[r2SCAN+rVV10] bare, unpassivated (-111) surface of the monoclinic polymorph of HfO2, C atom (bonded to 3 H and C) of intact adsorbed Pt(MeCp)Me3, adsorbate coverage of 0.76 per nm²: bond length C-H = 1.09 Å, bond length C-C = 1.49 Å, height above the adsorbate-free surface's top heavy atom = 3.1 Å
[r2SCAN+rVV10] amorphous Si3N4 with 4.3 NH2 and 4.3 NH per nm², C atom (in a molecule with no bond to the surface; bonded to 3 H and C) of intact adsorbed EtOH, coverage 0.86 per nm² (remark: one small patch, and a learned potential made the glass; the surface is metastable, as it has a lower form): bond length C-H = 1.09 Å, bond length C-C = 1.52 Å, height above the adsorbate-free surface's top heavy atom = 1.2 Å
[r2SCAN+rVV10] uncovered (110) face of tungsten, C atom (in C5H13O2Si; bonded to 3 H and O; one of 2 alike) of reacted Si(nPr)(OMe)3 (split into C5H13O2Si (on W) and CH3O (on W)), adsorbate coverage of 0.67 per nm² (remark: other products may be lower): bond length C-H = 1.09 Å, bond length C-O = 1.43 Å, height above the adsorbate-free surface's top heavy atom = 3.2 Å
[r2SCAN+rVV10] hydroxylated anatase TiO2(001), with 4.7 terminal OH per nm², C atom (in C4H10AlO; bonded to 3 H and Al) of the adsorbed product of the step O-H* + AlMe2(OiPr) → O-AlMe(OiPr)* + CH4, coverage 0.78 per nm² (remark: the real surface's full reconstruction is left out; the product may have lower forms): bond length C-H = 1.09 Å, bond length C-Al = 1.94 Å, height above the adsorbate-free surface's top heavy atom = 2.6 Å